Calculations on a pair made of Mg incorporated on the Hf sublattice and Ti incorporated on the Hf sublattice in ordered Hf0.5Zr0.5O2 (space group Pc, No. 7) (polar orthorhombic phase, Hf and Zr in alternate (001) planes, charge -1, spin 1/2, about C1 symmetry, nucleus: Zr with 7 O at 2.03 to 2.29 Å, 2.29 Å from the atom with the most spin) with PBEsol on HSE06 geometries (remark: this charge is never the stable one) yield a quadrupole coupling eQVzz/h of ⁹¹Zr of -37.7 MHz and a net spin on the atom (in its Voronoi cell) of -0.009 electrons.
With DD-PBE0 on HSE06 geometries, we obtain for a pair made of Ge incorporated on the Zr sublattice and Sr incorporated on the Zr sublattice in monoclinic ZrO2 (charge -1, spin 1/2, about C1 symmetry, nucleus: Zr with 7 O at 2.00 to 2.36 Å, 2.15 Å from the atom with the most spin) (remark: this charge is never the stable one) a quadrupole coupling eQVzz/h of ⁹¹Zr of -43.6 MHz and a net spin on the atom (in its Voronoi cell) of -0.016 electrons.